Calculations on TaIr₃Al₂ [P4/mmm, No. 123] (at 20 GPa) with r2SCAN yield a cell parameter a of 2.856 Å, a lattice parameter c of 9.790 Å, a crystallographic density D_x of 16.88 g/cm^3, a mean NN distance of 2.558 Å, a shortest center-to-vertex distance in the Al coordination polyhedron of 2.516 Å and a d_max from Al to its first coordination shell of 2.527 Å. Calculations on ScPt5In2 [I4/mmm] with r2SCAN yield a cell parameter a of 4.138 Å, a lattice parameter c of 15.63 Å, a crystallographic density D_x of 15.50 g/cm^3 and a mean NN distance of 2.813 Å.